Task: estimate the r2SCAN+D3 result for a-Ge0.1Si0.13Sb0.1Te0.348S0.322 (remark: a learned potential made the glass).
Answer: E_form -0.236 eV/atom

Task: estimate the r2SCAN result for a-Si0.69Al0.31O1.845 (remark: a learned potential made the glass).
Answer: E_form -2.948 eV/atom

Task: estimate the r2SCAN result for a-Al0.51Sr0.29Si0.2O1.455 (remark: a learned potential made the glass).
Answer: E_form -3.174 eV/atom

Q: What does r2SCAN give for amorphous silicon tantalum oxynitride (Ta/(Si+Ta) = 0.18, N/(N+O) = 0.22) (remark: a learned potential made the glass)?
A: The E_form is -2.417 eV/atom.

Task: estimate the r2SCAN+D3 result for a-Ga0.11Ge0.22Se0.67 (remark: a learned potential made the glass).
Answer: E_form -0.275 eV/atom

Q: What does r2SCAN give for amorphous silicon yttrium oxynitride (Y/(Si+Y) = 0.36, N/(N+O) = 0.07) (remark: a learned potential made the glass)?
A: The E_form is -3.081 eV/atom.

Q: What does r2SCAN give for amorphous Al66Si25Sc9 oxide (remark: a learned potential made the glass)?
A: The E_form is -3.112 eV/atom.

Task: estimate the r2SCAN result for amorphous silicon yttrium oxynitride (Y/(Si+Y) = 0.27, N/(N+O) = 0.25) (remark: a learned potential made the glass).
Answer: E_form -2.630 eV/atom

Task: estimate the r2SCAN+D3 result for a-Si0.09As0.13Te0.226S0.554 (remark: a learned potential made the glass).
Answer: E_form -0.152 eV/atom

Task: estimate the r2SCAN+D3 result for a-Ga0.05Ge0.31Si0.16Te0.48 (remark: a learned potential made the glass).
Answer: E_form 0.040 eV/atom

Task: estimate the r2SCAN result for amorphous Si80Mg20 oxynitride with 37% N (remark: a learned potential made the glass).
Answer: E_form -2.136 eV/atom

Q: What does r2SCAN give for amorphous Si88Mg12 oxynitride with 32% N (remark: a learned potential made the glass)?
A: The E_form is -2.223 eV/atom.

Q: What does r2SCAN give for amorphous silicon strontium oxynitride (Sr/(Si+Sr) = 0.4, N/(N+O) = 0.37) (remark: a learned potential made the glass)?
A: The E_form is -2.371 eV/atom.

Task: estimate the r2SCAN+D3 result for amorphous As21Sb9S56Se14 (remark: a learned potential made the glass).
Answer: E_form -0.039 eV/atom

Task: estimate the r2SCAN result for amorphous silicon lanthanum titanium oxynitride (La/(Si+La+Ti) = 0.26, Ti/(Si+La+Ti) = 0.06, N/(N+O) = 0.33) (remark: a learned potential made the glass).
Answer: E_form -2.483 eV/atom

Task: estimate the r2SCAN+D3 result for a-Si0.09As0.14Sb0.1S0.67 (remark: a learned potential made the glass).
Answer: E_form -0.239 eV/atom